Calculated properties

## Ag-doped Σ13 (431)[-111] symmetric tilt grain boundary in bcc Mo, on a Mo site at a distance of 1.7 Å from the grain boundary plane, 1 solute atom per 1.01 nm² of boundary
r2SCAN results
remark: this method missed its lab check
segregation energy from a substitutional site in bulk Mo (negative if bound): -0.40 eV